DFT results

| formula | symmetry | functional | net magnetic moment μ [μB/atom] |
|---|---|---|---|
| Y2MnPt4Al3 | P-4m2 | r2SCAN meta-GGA | 0.00 |
| C10H14B2Cl4CuN2O4 | P-1 | r²SCAN+rVV10 | 0.03 |